DFT results

Crystal & Case & Theory & Transition-state N–N bond length for the bond being broken [Å] & Modulus of the imaginary harmonic frequency of the transition structure on a rigid slab [cm⁻¹] & net adsorbate charge at the transition state from Bader analysis [e] & Zero-point energy contribution to the forward activation barrier [eV] \\
\hline
the reaction N2H4* → 2 NH2* on Rh(111) precovered with 4.0 Cl per nm² & 1.01 nm² cell & rev-vdW-DF2 & 2.15 & 146 & -0.11 & -0.14 \\
N$_2$* dissociation to 2 N* on Ru(0001) pre-covered with 11.8 F atoms/nm² & 1.02 nm² surface supercell & rev-vdW-DF2 & 1.70 & 567 & -1.10 & -0.07 \\